First-principles data

Formula, Symmetry, Functional, Result
CsAuP, "Cmce, orthorhombic", r2SCAN+rVV10, mean Cs Bader volume 35.5 Å3; mean Au Bader volume 30.2 Å3; mean P Bader volume 24.5 Å3
Tl3InPu2Te6, "C2/m, monoclinic", r2SCAN+rVV10, mean Tl Bader volume 32.3 Å3; mean In Bader volume 20.4 Å3; mean Pu Bader volume 23.6 Å3; mean Te Bader volume 41.9 Å3
Ba5P2O2, "Fmmm, orthorhombic", r2SCAN+rVV10, mean Ba Bader volume 29.6 Å3; mean P Bader volume 46.1 Å3; mean O Bader volume 19.2 Å3
Ag2MnCr2Se6, "C2/m, monoclinic", r²SCAN, mean Ag Bader volume 20.6 Å3; mean Mn Bader volume 10.5 Å3; mean Cr Bader volume 10.7 Å3; mean Se Bader volume 27.1 Å3
palladium diantimonide (PdSb2), "Pa-3, cubic", r²SCAN, mean Pd Bader volume 19.9 Å3; mean Sb Bader volume 24.8 Å3
HoCrB4, "Pbam, orthorhombic", r²SCAN, mean Ho Bader volume 13.1 Å3; mean Cr Bader volume 9.4 Å3; mean B Bader volume 9.0 Å3
CaY2In2, "P4/mbm, tetragonal", r²SCAN, mean Ca Bader volume 18.3 Å3; mean Y Bader volume 21.3 Å3; mean In Bader volume 43.1 Å3
Sr3Ag8Zn3, "C2/m, monoclinic", r²SCAN, mean Sr Bader volume 19.1 Å3; mean Ag Bader volume 23.9 Å3; mean Zn Bader volume 18.8 Å3
BaAu6Ge2, "P4/mmm, tetragonal", r²SCAN, mean Ba Bader volume 25.0 Å3; mean Au Bader volume 20.5 Å3; mean Ge Bader volume 18.7 Å3
CdPd3O4, Pm-3n, r²SCAN, mean Cd Bader volume 13.3 Å3; mean Pd Bader volume 14.2 Å3; mean O Bader volume 9.9 Å3
Ba4Ir2O9, P-3m1, r²SCAN, mean Ba Bader volume 23.7 Å3; mean Ir Bader volume 11.2 Å3; mean O Bader volume 13.5 Å3
ScTiSb, "I4/mmm, tetragonal", r²SCAN, mean Sc Bader volume 12.8 Å3; mean Ti Bader volume 15.5 Å3; mean Sb Bader volume 35.4 Å3
NaCd6F12, "R-3, rhombohedral", r²SCAN, mean Na Bader volume 8.1 Å3; mean Cd Bader volume 15.4 Å3; mean F Bader volume 14.4 Å3
C6H10Cl2CuN14, "P2_1/c, monoclinic", r2SCAN+rVV10, mean Cu Bader volume 10.5 Å3; mean C Bader volume 7.7 Å3; mean N Bader volume 13.0 Å3; mean H Bader volume 5.5 Å3; mean Cl Bader volume 26.5 Å3
ordered Sr1.5Ca0.5NCl, "Cm, monoclinic", r²SCAN, mean Sr Bader volume 18.6 Å3; mean Ca Bader volume 14.0 Å3; mean N Bader volume 22.3 Å3; mean Cl Bader volume 30.9 Å3
Ba2SrAu3, "P-3m1, trigonal", r²SCAN, mean Ba Bader volume 26.9 Å3; mean Sr Bader volume 20.5 Å3; mean Au Bader volume 36.1 Å3